First-principles data

We ran a photodiode's simulation (drift-diffusion, with HSE06's gap and AMSET on r2SCAN's bands) on tetragonal H4 Mg1 Na2 (space group I4/mmm, No. 139) (wavelength: 248, thickness: 2000, diameter: 50, bias: 3, gap: HSE06, bands: semilocal) and found that its quantum efficiency at 248 nm is 0.00 % and its bandwidth-efficiency product is 0.00 GHz.